Within HSE06@PBE, nitrogen substituting for oxygen (next to 3 Al and 1 Mg) in cubic MgZnAl4O8 (F-43m) (dopant: N, 3.12%) is found to have a calculated maximum gap around the Fermi energy of 3.429 eV, a calculated HOMO-LUMO gap of 2.196 eV, a net magnetic moment of the simulation cell (spin only) of 1 μ_B and a highest spin magnetic moment among all atomic sites of 0.240 μ_B.

cubic Sc3InN4 (P-43m) was studied in LDA, where its ΔE_mix vs. F-43m ScN and F-43m InN equals -2.352 meV atom⁻¹.

tetragonal BaCoNiAs2 (I-4m2) was studied in SevenNet-l3i5 (machine-learned potential), where its heat of formation equals -0.65 eV/atom.

L12 Ni3Fe(1 1 1) (Pm-3m) (8.1 Å slab) was studied in PBEsol (remark: doubtful), where its spin polarisation of the electronic states near the Fermi level equals -64.19 %.

Within PBE, hexagonal Zr5SiSb3 (P6_3/mcm) (remark: doubtful: it includes the strain energy of another functional's geometry) is found to have a heat of formation of -0.79 eV/atom.

Within r2SCAN, Sc substituting for Zr in Hf3ZrC4 (Pmmm) (1 in 4) is found to have a density of states N(E) averaged over approximately E_F ± 0.4 eV of 0.139 states/eV per atom.

The (11-20) surface of LaRu3SiSb (P-6m2) (11.5 Å film) was studied in PBE (remark: doubtful: it includes the strain energy of another functional's geometry), where its surface energy per unit area equals 1.28 J/m2.

Within PBE+D3(BJ), a sheet of monoclinic VSnS2Se2 (C2/m) (layer count 1) is found to have a work function of 5.56 eV.